With PBEsol on rescaled r2SCAN geometries, we obtain for I trapped at a vacancy of Co in CoSi [P213] (I next to 6 Co and 7 Si, one Si atom moved from its own site to a site of Co, including the vacancy's formation, I taken from I2 gas, removed Co referred to the pure element) (remark: not checked against measurements) a heat of solution without zero-point correction of 9.02 eV and a solution energy with zero-point vibrational energy (ZPVE) evaluated at the r2SCAN level of 9.06 eV.
With RPBE on rescaled r2SCAN geometries, we obtain for the bound O–vacancy pair, with the vacancy on the W site, in W2C [P-31m, no. 162] (O next to 3 W and 1 C, including the vacancy's formation, O taken from O2 gas, removed W referred to the pure element) (remark: not checked against measurements) a heat of solution without zero-point correction of 0.14 eV and a solution energy with zero-point vibrational energy (ZPVE) evaluated at the r2SCAN level of 0.18 eV.